Computed values

crystal & symmetry & case & theory & remark & result & experimental value \\
\hline
A-lanthanum oxide & - & +1.8% [1$\bar{1}$00]/[0001] shear strain & HSE06 & - & theoretical VBM–CBM gap 5.27 eV & unstrained La2O3 (hexagonal, P-3m1): band gap = 5.8 eV \\
Au2H2SeS & Cm & - & AFQMC & - & cohesive energy 2.945 eV atom⁻¹ & - \\
rhombohedral Ta$_2$VC$_2$ & R$\bar{3}$m & - & r²SCAN+D3(BJ) & - & DOS near E$_F$ (about ±0.2 eV) 0.358 states/eV per atom & - \\
triclinic Au$_2$In$_2$Te$_3$Se & P1 & - & HSE06 & - & theoretical VBM–CBM gap 1.34 eV & - \\
orthorhombic B$_3$NP$_2$ & Imm2 & +3% uniaxial deformation along [010], cell otherwise fixed & PBEsol0 & - & theoretical VBM–CBM gap 2.04 eV & - \\
tetragonal Rh$_3$Al & P4/mbm & in the unit cell of Pd$_3$Al & r2SCAN & - & DOS near E$_F$ (about ±0.4 eV) 0.917 states/eV per atom & - \\
Cd2Hg2ZnS5 & I-4m2 & -1.5% biaxial strain in the (001) plane & PBEsol & - & volume per atom 23.5 Å³ per atom & - \\
Co1 F6 Ir1 & R$\bar{3}$ & at p = 3 GPa & PBEsol & without LO-TO splitting & highest-frequency Γ mode without LO–TO splitting 568 cm^-1 & - \\
orthorhombic Ca$_2$Mg$_2$AsS$_2$Cl & Imm2 & - & r²SCAN+D3(BJ) & - & directionally averaged hole effective mass (harmonic mean) 0.579 m₀ & - \\
cubic LuNi$_4$In & F$\bar{4}$3m & - & r2SCAN & without LO-TO splitting & highest-frequency Γ mode without LO–TO splitting 313 cm^-1 & - \\
WN & Pm-3m & -2% biaxial strain in the (001) plane & HSE06 & - & DOS near E$_F$ (about ±0.2 eV) 0.199 states/eV per atom; strain energy E$_s$ 29.90 meV/atom; average in-plane normal stress (+ tensile, − compressive) -22.11 GPa & - \\
cubic ScAg$_2$Zn & Fm$\bar{3}$m & - & r2SCAN & - & enthalpy of formation -0.22 eV atom⁻¹ & - \\
MnHfF6 & R-3 & - & WC & doubtful & directionally averaged hole effective mass (harmonic mean) 1.814 m₀ & - \\
tetragonal Hg$_5$S$_2$SeTe$_2$ & I$\bar{4}$m2 & - & r2SCAN & without LO-TO splitting & highest-frequency Γ mode without LO–TO splitting 228 cm^-1 & - \\
tetragonal Fe$_4$Pt$_5$ & I4/mmm & - & EAM (force field) & - & volume per atom 13.0 Å³ per atom & - \\
tetragonal SrPd$_2$GaP & I4mm & - & PET-OMAD-S (machine-learned potential) & - & single-crystal elastic constant C44 48.12 GPa; Poisson's ratio (Hill) 0.321; longitudinal wave speed c$_L$ in a polycrystal 4.272 km/s; polycrystalline transverse sound velocity 2.193 km/s; Debye temperature from elastic constants 277.2 K & - \\
hexagonal SrPdNi$_4$ & P$\bar{6}$m2 & - & r2SCAN & - & volume per atom 15.2 Å³ per atom & - \\
rhombohedral InGa$_3$TlSb$_5$ & R3m & - & r2SCAN & - & volume per atom 31.8 Å³ per atom & - \\
trigonal VTaCSe$_2$ & P3m1 & - & LDA & - & DOS near E$_F$ (about ±0.2 eV) 0.203 states/eV per atom & - \\
H2InI2Br3 & P1 & - & PBEsol+D3(BJ) & - & electron effective mass m* 0.61 m₀ & - \\
hexagonal Y$_2$ZrAl$_6$ & P6/mmm & - & PET-OMat-S (machine-learned potential) & - & enthalpy of formation -0.47 eV atom⁻¹ & - \\
cubic K$_2$MgZnF$_6$ & Fm$\bar{3}$m & - & PBEsol & - & B$_0$ 77 GPa & - \\
orthorhombic Ca$_4$SeSF$_4$ & Cmmm & - & HSE06 & - & highest phonon frequency at q = 0 for the cell used in the calculation 404.3 cm^-1; mixing energy relative to Ca$_2$SeF$_2$ and Ca$_2$SF$_2$ in the I4/mmm structure 3.257 meV/atom & - \\
rhombohedral yttrium sulfide & R$\bar{3}$c & - & PBEsol & - & theoretical VBM–CBM gap 2.30 eV & Y2S3 (monoclinic, P21/m): band gap = 2.58 eV \\
tetragonal W$_5$Nb$_3$ & P$\bar{4}$m2 & in the unit cell of W$_5$Mo$_3$ & PBEsol & - & theoretical VBM–CBM gap 0.00 eV & - \\
monoclinic Eu$_4$O$_4$SeS & C2/m & - & PBEsol & - & volumetric mass density 7.449 g/cm^3; average nearest-neighbor distance 2.425 Å; length of lattice vector a 15.11 Å; b-axis length 3.854 Å; unit-cell parameter c 6.679 Å; ∠(a, c) of the conventional cell 116.2 degrees & - \\
monoclinic Ti$_3$CuAl$_2$ & P2/m & - & r²SCAN+rVV10 & doubtful: it includes the strain energy of another functional's geometry & enthalpy of formation -0.31 eV atom⁻¹ & - \\
monoclinic Zn$_2$SnSe$_3$S & Cm & - & PET-OMat-S (machine-learned potential) & - & enthalpy of formation -0.55 eV atom⁻¹ & - \\
monoclinic GaAlB$_2$P$_4$ & Cm & - & PBEsol & - & B$_0$ 116 GPa & - \\
trigonal cadmium sulfide & P3$_2$21 & in the unit cell of HgS & rev-vdW-DF2 & - & average nearest-neighbor distance 2.624 Å; avg. NN distance at the Cd site (2 neighbors) 2.624 Å & - \\
Li2SnGeSe3S & Cm & - & SevenNet-0 (machine-learned potential) & - & volume per atom 24.6 Å³ per atom & - \\
trigonal SnZr$_3$SSe$_7$ & P3m1 & - & GW (G0W0 from r²SCAN) & - & theoretical VBM–CBM gap 1.16 eV & - \\